crystal, symmetry, system, theory, remark, nuclear quadrupole coupling constant (NQCC) of gallium-69 [MHz]
wurtzite GaN, P63mc, "Cu on Ga's site, charge 0, spin 1, about Cs symmetry, nucleus: Ga with 4 N at 1.94 to 1.96 Å, 3.23 Å from the atom with the most spin", DD-PBE0 on HSE06 geometries, "the sign means little, as η is near 1", 4.52